Compound  Symmetry  Case  Functional  Result
B6TeO12  Pnnm  -  hybrid DFT (HSE06)  calculated min. direct gap 6.06 eV; calculated band gap with SOC 5.95 eV; mass per unit volume 3.32 g/cm^3; formation energy with respect to competing phases 94 meV per atom
ScNb$_{3}$O  P4/mmm  -  DFT-PBEsol  ΔH$_{f}$ -1.06 eV atom⁻¹
Y$_{3}$PS$_{3}$  R3c  -  DFT (r2SCAN)  ΔH$_{f}$ -2.19 eV atom⁻¹
CoSn$_{3}$F$_{3}$  Im-3  -  r2SCAN+rVV10  ¹¹⁹Sn quadrupole splitting 5.14 mm/s
TiW3P4  P-6m2  -  r2SCAN, with independent particles  imaginary part of the film's refractive index at 365 nm 2.12; n$_{film}$(365 nm) 3.27
Ba$_{3}$HfTi$_{2}$O$_{9}$  P-3m1  -  DFT (r2SCAN)  mass per unit volume 6.90 g/cm^3; formation energy with respect to competing phases 8 meV per atom; E$_{coh}$ 6.64 eV atom⁻¹
Ti$_{3}$NiPd$_{2}$O  Fd-3m  -  DFT (r2SCAN)  net magnetization 0.00 Bohr magnetons per atom
Re$_{3}$Si$_{4}$Te$_{3}$  Im-3m  -  HSEsol  ΔH$_{f}$ -0.08 eV atom⁻¹
Rh$_{3}$Ge$_{2}$Sb  P6/mmm  -  vdW-DF-cx  ΔH$_{f}$ -0.38 eV atom⁻¹
CoTiNb$_{2}$O$_{8}$  C2  -  r2SCAN+U, with HSE06's ε∞  max. Gamma-point phonon frequency (incl. LO/TO splitting) 862 1/cm; static birefringence Δn(0) 5.48
CoNiBe2  I4/mmm  (114) surface, no spin  DFT (r2SCAN)  surface energy per unit area 2.99 J/m2
Ti2VW  F-43m  (331) surface  DFT (r2SCAN)  surface energy per unit area 2.30 J/m2